1. Ru(0001)-(2×2) with 0.25 ML of O in hcp sites, surface O atom (bonded to 3 Ru, and to Hf of the adsorbate; 0.1 Å above the adsorbate-free surface's top heavy atom) beside intact adsorbed HfF4, coverage 0.99 per nm²: r2SCAN+rVV10 shortest bond length O-Ru 2.07 Å, longest bond length O-Ru 2.09 Å, bond length O-Hf (to the adsorbate) 2.17 Å